{"compound": "NaBiSe2", "space_group": "R-3m", "method": "r²SCAN+rVV10", "net magnetic moment μ [μB per atom]": 0.0}